A sheet of Mo2Se3Te was studied in r²SCAN, where its lattice constant a equals 3.378 Å, its lattice constant b equals 5.841 Å and its height between the outermost atoms equals 3.520 Å.
The Sn_{As} defect in ZrPt5As in P4/mmm, No. 123 (1 in 4) was studied in r²SCAN, where its lattice constant a equals 4.030 Å, its lattice constant c equals 7.290 Å, its mean distance from the doped site to its 8 nearest neighbours equals 2.652 Å and its change in volume per atom equals 1.669 %.
Within GGA-PBEsol, HfAgZn in P-62m is found to have a lattice constant a of 7.743 Å, a lattice constant c of 2.954 Å, a density of 11.42 g/cm³, a mean distance to the nearest neighbour of 2.774 Å and a shortest distance between two atoms of 2.732 Å.
Ag2HgSnS2Te2 in C2, No. 5 was studied in r²SCAN, where its lattice constant a equals 13.77 Å, its lattice constant b equals 6.085 Å and its lattice constant c equals 6.090 Å.
Ge substituting for Sb in Au2In2SnSb in P-4m2 (1 in 4) was studied in r²SCAN, where its lattice constant a equals 4.695 Å, its lattice constant c equals 6.658 Å, its mean distance from the doped site to its 4 nearest neighbours equals 2.834 Å and its change in volume per atom equals -1.591 %.
Sr substituting for La (site 1 of 2) in La3TiPd12 in P4/mmm (1 in 6) was studied in r²SCAN, where its lattice constant a equals 4.130 Å, its lattice constant c equals 16.48 Å, its mean distance from the doped site to its 12 nearest neighbours equals 2.973 Å and its change in volume per atom equals -0.034 %.
The W_{Sn} defect in 2H-SnS2 in P-3m1, No. 164 (1 in 9) was studied in r²SCAN+rVV10, where its lattice constant a equals 3.660 Å, its lattice constant c equals 5.906 Å, its mean distance from the doped site to its 6 nearest neighbours equals 2.448 Å and its change in volume per atom equals -1.046 %.
Within GGA-PBEsol, a (110) film of Hf4C3N (about 11 Å thick ({100} on the underlying cubic axes)) is found to have a lattice constant a of 4.580 Å, a lattice constant b of 9.181 Å, a mean distance to the nearest neighbour of 2.224 Å and a height between the outermost atoms of 9.227 Å.
BaZnPb in Cmcm, No. 63 was studied in GGA-PBEsol, where its lattice constant a equals 4.772 Å, its lattice constant b equals 8.262 Å, its lattice constant c equals 9.650 Å, its density equals 7.157 g/cm³, its mean distance to the nearest neighbour equals 3.055 Å and its mean distance from Zn to its 3 nearest neighbours equals 2.754 Å.
The Cu_{Rh} defect in SrMgRh4 in F-43m, No. 216 (3.12% Cu) was studied in r²SCAN, where its lattice constant a equals 7.479 Å, its mean distance from the doped site to its 6 nearest neighbours equals 2.649 Å and its change in volume per atom equals -0.218 %.
The Ge_{O} defect (site 1 of 3) in Ta2O5 in Pmmn, No. 59 (2.5% Ge) was studied in r²SCAN, where its lattice constant a equals 3.824 Å, its lattice constant b equals 13.26 Å, its lattice constant c equals 3.875 Å, its mean distance from the doped site to its 2 nearest neighbours equals 2.386 Å and its change in volume per atom equals 1.589 %.
FePt3Ni12 in I4/mmm was studied in r²SCAN, where its lattice constant a equals 5.101 Å and its lattice constant c equals 14.36 Å.
YPdAuAg in I-4m2, No. 119 was studied in r²SCAN, where its lattice constant a equals 4.234 Å, its lattice constant c equals 8.397 Å, its density equals 11.03 g/cm³, its mean distance to the nearest neighbour equals 2.981 Å and its shortest distance between two atoms equals 2.981 Å.
ZrTi3C2S2 in P3m1, No. 156 was studied in r²SCAN, where its lattice constant a equals 3.264 Å and its lattice constant c equals 11.47 Å.
The Al_{Zn} defect (3-fold site) in MgZn2WO6 in R3, No. 146 (1 in 8) was studied in r²SCAN, where its lattice constant a equals 5.137 Å, its lattice constant c equals 13.86 Å, its mean distance from the doped site to its 3 nearest neighbours equals 1.865 Å and its change in volume per atom equals -0.817 %.
Within r²SCAN, the N_{O} defect (site 1 of 3) in SrNb2O6 in C2/m, No. 12 (1 in 18) is found to have a lattice constant a of 10.11 Å, a lattice constant b of 3.879 Å, a lattice constant c of 7.529 Å, a mean distance from the doped site to its nearest neighbour of 1.888 Å and a change in volume per atom of 0.623 %.
A (101) film of VPd3Cu2 (about 13 Å thick ({301} on the underlying tetragonal axes)) was studied in GGA-PBEsol, where its lattice constant a equals 2.729 Å, its lattice constant b equals 11.00 Å, its mean distance to the nearest neighbour equals 2.558 Å and its height between the outermost atoms equals 12.23 Å.
Within r²SCAN, Cu2RhSe4 in P2/m is found to have a lattice constant a of 5.985 Å, a lattice constant b of 3.839 Å and a lattice constant c of 6.359 Å.
The Pb_{Ag} defect in L1₂-ordered Pt3Ag (25% Pb) was studied in r²SCAN, where its lattice constant a equals 4.005 Å, its mean distance from the doped site to its 12 nearest neighbours equals 2.852 Å and its change in volume per atom equals 2.449 %.
La2SnI2 in P-3m1, No. 164 was studied in HSE06+D3, where its lattice constant a equals 4.625 Å, its lattice constant c equals 11.07 Å, its density equals 5.267 g/cm³, its mean distance to the nearest neighbour equals 3.253 Å and its mean spacing of the layers equals 11.07 Å.
Within r²SCAN, the P_{Sb} defect in InAl3As2Sb2 in P-4m2, No. 115 (1 in 8) is found to have a lattice constant a of 4.236 Å, a lattice constant c of 11.96 Å, a mean distance from the doped site to its 4 nearest neighbours of 2.429 Å and a change in volume per atom of -2.277 %.
Within r²SCAN, Sr6Pt2Pd in P-31m, No. 162 is found to have a lattice constant a of 7.423 Å, a lattice constant c of 7.133 Å, a density of 4.987 g/cm³, a mean distance to the nearest neighbour of 3.019 Å and a shortest distance between two atoms of 3.010 Å.
Ga5N2P2Sb in Cm, No. 8 was studied in GGA-PBEsol, where its lattice constant a equals 6.304 Å, its lattice constant b equals 3.639 Å and its lattice constant c equals 15.72 Å.
The Ga_{Zn} defect in Y2Co2Zn in P4/mbm, No. 127 (1 in 6) was studied in r²SCAN, where its lattice constant a equals 6.950 Å, its lattice constant c equals 3.961 Å, its mean distance from the doped site to its 4 nearest neighbours equals 2.866 Å and its change in volume per atom equals 4.806 %.